crystal & space group & system & functional & remark & result \\
\hline
α-SnO & P4/nmm & Sb substituting for Sn, under +0.5% of biaxial strain in the (001) plane, 25% Sb & PBE+D3(BJ) & - & a-axis lattice constant 3.857 Å; unit-cell parameter c 4.530 Å; mean dopant–neighbour distance over the 4 closest atoms 2.206 Å; change in average atomic volume -4.040 % \\
RuCoAl$_4$ & R-3m & neutral cobalt on the aluminum site (Co$_{Al}$) (10-fold site), 24 atoms per supercell, pure elements as reference & DFT-PBE & doubtful: it includes the strain energy of another functional's geometry & formation enthalpy 1.10 eV \\
ordered Ga$_{0.25}$Al$_{0.75}$N & P-43m & carbon dopant on a nitrogen site (C$_{N}$), x_C = 25% & DFT-PBEsol & - & a-axis lattice constant 4.469 Å; mean dopant–neighbour distance over the 4 closest atoms 1.963 Å; change in average atomic volume 4.285 % \\
In2Ga3Al2As7 & P1 & Ni substituting for Ga (site 3 of 3), 1 in 6 & DFT-PBEsol & - & a-axis lattice constant 4.092 Å; cell length b 7.098 Å; unit-cell parameter c 12.11 Å; mean dopant–neighbour distance over the 4 closest atoms 2.281 Å; change in average atomic volume -1.706 % \\